Computed values

| compound | space group | system | method | ⟨ε⊥⟩ [%] |
|---|---|---|---|---|
| CsIrF6 | R-3m, No. 166 | +1.5% strain applied along the [0001] axis | DFT (r2SCAN) | -0.134 |
| Hf2Ni2AlAs | I-42d, No. 122 | -1% strain applied along the [001] axis | hybrid DFT (HSE06) | 0.259 |
| Nb4Ga3 | P6/mmm, No. 191 | +1% strain applied along the [1-100] axis | DFT (r2SCAN) | -0.297 |
| ordered Ge1.5Si1.5N4 | R3, No. 146 | -1.5% strain applied along the [0001] axis | hybrid DFT (HSE06) | 0.302 |
| GeSi5 | P3m1, No. 156 | -1.2% strain applied along the [11-20] axis | DFT (r2SCAN) | 0.211 |
| Ga4NP3 | P3m1, No. 156 | +1% strain applied along the [1-100] axis | DFT (r2SCAN) | -0.255 |
| In2TiF6 | P-3m1, No. 164 | +0.8% strain applied along the [1-100] axis | hybrid DFT (HSE06) | -0.321 |
| Ge2SiN4 | I-42d, No. 122 | -1% strain applied along the [001] axis | hybrid DFT (HSE06) | 0.350 |